3C-silicon carbide (F-43m), Si self-interstitial (Si_i), 3C polytype, charge +3, spin 1/2, about C3v symmetry, nucleus: C with 4 Si at 1.87 to 1.89 Å, 6.45 Å from the atom with the most spin, mean of 6 alike
functional: hybrid DFT (HSE06)
remark: the cell is far too small for this state
¹³C Fermi contact term a: 16.3 MHz
b(¹³C) (where A∥ = a + 2b): -0.01 MHz
N↑ − N↓ in the atom's Voronoi cell: 0.003 electrons
net s-electron spin within the atom's projector augmented-wave sphere: 0.002 electrons